First-principles data

1T-TiSe2 in P-3m1, at 3 GPa / r²SCAN+rVV10 / density of states within about 0.2 eV of the Fermi level 0.227 states/eV per atom / mean Fermi velocity 3.806 10⁵ m/s
Sc6GaC2Bi in No. 123, uniaxially strained by +2% along [001] / GGA-PBEsol / volume 18 Å³/atom
RbLaS2 in No. 166, uniaxially strained by +1.6% along [0001] / GGA-PBEsol / mean electron effective mass 0.64 m_e
LiGaC in No. 194 / GW (G0W0 from LDA) / calculated band gap 1.9 eV